Q: What does SevenNet-0 (machine-learned potential) give for the (110) surface of zinc-blende SnC (5.4 Å film, hydrogen-capped)?
A: The surface energy relative to the bulk and H2 molecules is -0.099 J/m².

Task: estimate the PBE+D3(BJ) result for PbSiAs2 (space group R3m).
Answer: lowest optical phonon at the zone centre (negative if imaginary) 29.98 cm⁻¹

Experiment gives Pd2Si (P-62m) a work function of 5.1 eV.
Q: What does DFT-r2SCAN give for the (10-10) surface of hexagonal Pd2Si (11.2 Å film)?
A: The work function is 4.76 eV.

Q: What does DFT-r2SCAN give for the (110) surface of ScGa (space group Pm-3m) (4.7 Å film) (remark: doubtful: it includes the strain energy of another functional's geometry)?
A: The surface energy is 1.24 J/m2.

Q: What does DFT-PBEsol give for IrPtGeSi (space group Pm) (under -1.5% of biaxial strain in the (001) plane (on the ordered crystal's own axes))?
A: The density of states within about 0.4 eV of the Fermi level is 0.182 states/eV per atom.

Task: estimate the SevenNet-l3i5 (machine-learned potential) result for the (11-20) surface of Hf4C3N (space group R-3m) (8.2 Å film).
Answer: surface energy 3.02 J/m2

In experiments on HgS (phase not stated), the formation enthalpy is -58.2 kJ/mol, or -0.302 eV/atom (298 K).
Task: estimate the PET-OMAD-S (machine-learned potential) result for HgS (space group P63mc).
Answer: formation energy -0.19 eV/atom

Q: What does DFT-PBEsol give for Zr6C5N (space group P-31m)?
A: The volume is 12.6 Å³/atom.